Calculated properties

According to RPBE//r2SCAN+rVV10, a neutral P atom on N's site in AlN (0001) surface, H-covered (3/4 of top-layer atoms capped by H, 1.00 nm² supercell) (remark: r2SCAN+rVV10 missed its lab check; includes a rearrangement of the surface) has a segregation energy from the sixth atomic layer to the second atomic layer (negative if favourable) of -1.95 eV.